Computed values

| formula | space group | case | functional | result |
|---|---|---|---|---|
| GdAgS$_{2}$ | R3m, rhombohedral | -1.2% equibiaxial strain in (0001) | PBE | unit-cell parameter a 4.369 Å; c-axis length 19.46 Å; D$_{calc}$ 5.098 g/cm3; nearest-neighbor distance averaged over all atoms 2.569 Å; distance from silver to the closest atom in its first coordination shell 2.531 Å; maximum distance from Ag to its first-shell neighbors 2.857 Å |
| ordered MnSe$_{0.5}$Te$_{0.5}$ | P2/m, monoclinic | -3% uniaxial strain parallel to [001] | r²SCAN | unit-cell parameter a 4.024 Å; lattice constant b 4.021 Å; c-axis length 5.465 Å; D$_{calc}$ 5.942 g/cm3; nearest-neighbor distance averaged over all atoms 2.733 Å; distance from selenium to the closest atom in its first coordination shell 2.733 Å |